Crystal, Space group, Theory, Density of states at the Fermi level with spin-orbit coupling [per eV per atom], E_coh with spin-orbit coupling [eV atom⁻¹]
Ir2MgSc3, P4/mmm, DFT (r2SCAN), 0.38, 5.20